With HSE06 on r2SCAN geometries, we obtain for F-43m SiGe with [Mg_Ge] = 1.5×10²¹ cm⁻³ (6.25% of Ge sites) (periodically doped ordered alloy, neutral impurities, r2SCAN cell parameters from before doping, excluding SOC) (remark: not checked against measurements; its carriers are neither clearly free nor bound) a host-core-aligned shift of the conduction band minimum (CBM) with doping of 0.119 eV, a retained spectral weight at the conduction band minimum (CBM) of 94 % and a projection of the CBM state onto Mg of 1.0 %.